Simulation summary

Within r2SCAN+rVV10, the (001) surface of Ag4SnSe5 (space group P-1) is found to have a surface energy of 0.36 J/m^2.
Within r²SCAN, the (111) surface of Al2Te3 (space group Cc) (remark: may be polar) is found to have a surface energy of 0.40 J/m^2.
Within r²SCAN, the (100) surface of CdAsP (space group Pna21) is found to have a surface energy of 0.48 J/m^2.
Within r²SCAN, the (103) surface of FeCo3Ga4 (space group P4/mmm) is found to have a surface energy of 1.65 J/m^2.